First-principles data

Crystal & Space group & Case & Theory & Remark & Isotropic ²⁹Si hyperfine coupling a [MHz] & Axial ²⁹Si hyperfine coupling b (A∥ = a + 2b) [MHz] \\
\hline
diamond cubic Si & Fd-3m & Au on Si's site next to interstitial F, charge -1, spin 1/2, about Cs symmetry, nucleus: Si with 4 Si at 2.34 to 2.36 Å, 7.75 Å from the atom with the most spin, mean of 2 alike & PBEsol on HSE06 geometries & a mean over unlike nuclei or directions; sensitive to the k-mesh; the isotropic part lacks core polarization & -10.3 & -1.78 \\